Crystal	System	Functional	Quadrupole coupling eQVzz/h of ²⁷Al [MHz]	Net spin on the atom (in its Voronoi cell) [electrons]
2H-AlN	W substitutional on Al, charge +1, spin 1, about C3v symmetry, nucleus: Al with 4 N at 1.87 to 1.90 Å, 3.19 Å from the atom with the most spin, mean of 6 alike	PBEsol on HSE06 geometries	3.75	0.013